Calculated properties

| Crystal | Functional | Remark | Result |
|---|---|---|---|
| film of Ho2O2Se(0001) [P-3m1] on Bi2Se3(0001) [R-3m] | r²SCAN+rVV10 with HSE06 band edges | 4f levels left out | barrier height for holes going from Ho2O2Se to Bi2Se3 0.754 eV; barrier height for electrons going from Bi2Se3 to Ho2O2Se 3.50 eV |
| film of BaSb2O6(11-20) [P-31m] on CdS(100) [F-43m] | r²SCAN+rVV10 with HSE06 band edges | - | barrier height for holes going from BaSb2O6 to CdS -1.80 eV; barrier height for electrons going from CdS to BaSb2O6 0.954 eV |